Calculated properties

With DFT-PBEsol, we obtain for Zn3PAs [Cmme, orthorhombic] a volume of 18.8 Å³ per atom.

With DFT-PBE, we obtain for ordered W0.5Mo0.5 [Cmme, orthorhombic] (+1% (010) biaxial strain) a longest distance from Mo to its first shell of neighbours of 2.775 Å and a strain normal to the (010) plane of -0.880 %.

With HSE06@PBE, we obtain for HfGeO4 (hafnium germanate) [Cmmm, orthorhombic] (-1.5% (001) biaxial strain) a computed band gap of 3.62 eV.

With DFT-PBE, we obtain for Sn2GeSiO8 [Pmmm, orthorhombic] (-0.8% axial strain in the [100] direction) a volume of 10.8 Å³ per atom.

With DFT-PBEsol, we obtain for a 2D form of IrAsI (+3% in-plane biaxial strain) (remark: doubtful) a work function of 4.05 eV.

Calculations on SiAl2 [P-3m1, trigonal] (cell parameters taken from GaAl2) with DFT-PBEsol yield a density of states within about 0.2 eV of the Fermi level of 0.417 states/eV per atom.

With optB88-vdW, we obtain for PtNiGeSi [P21/m, monoclinic] (sheared by +2.25% between the [001] and [010] axes) a density of states within about 0.2 eV of the Fermi level of 0.369 states/eV per atom.

Calculations on Hf2CoNi3Si4 [C222, orthorhombic] (-0.75% (001) biaxial strain) with DFT-PBE yield a lattice constant a of 5.254 Å, a lattice constant b of 9.622 Å, a lattice constant c of 5.330 Å, a density of 8.681 g/cm³, a mean distance to the nearest neighbour of 2.373 Å and a shortest distance from Ni to its first shell of neighbours of 2.253 Å.

With DFT-PBE, we obtain for CuIn [R-3m, rhombohedral] a formation energy of 0.18 eV per atom.

Calculations on ordered Ge0.5Si0.5O2 [Cc, monoclinic] (cell parameters taken from SnSiO4) with DFT (LDA) yield an electron effective mass of 0.96 electron masses.

Calculations on TiMoNb3Ru5 [Pm, monoclinic] (+1% axial strain in the [100] direction) with DFT-PBE yield a longest distance from Mo to its first shell of neighbours of 2.673 Å and a mean transverse strain of -0.338 %.

Calculations on Fe7Pt [Cmmm] with DFT-PBE yield a density of 9.858 g/cm³, a mean distance to the nearest neighbour of 2.448 Å, a lattice constant a of 2.905 Å, a lattice constant b of 4.210 Å, a lattice constant c of 16.14 Å and a mean distance from the Pt site to its 8 nearest neighbours of 2.601 Å.

Calculations on 1T-VTe2 [P-3m1] (+3% uniaxial strain along [0001]) with PBE+D3(BJ) yield a mean transverse strain of -0.644 %.

Calculations on ordered Ta0.75Nb0.25Al [I4/mmm, tetragonal] with DFT-PBE yield a formation energy of -0.24 eV per atom.

Calculations on beta-silicon nitride (+1% [0001] uniaxial strain, lateral dimensions fixed) with non-SCC DFTB (tight binding) yield an energy relative to the unstrained cell of 1.996 meV/atom and a uniaxial stress, positive in tension of 6.051 GPa.

With DFT-PBE, we obtain for Ba2MnGe3 [Fddd, orthorhombic] a lattice constant a of 8.804 Å, a lattice constant b of 15.26 Å and a lattice constant c of 20.03 Å.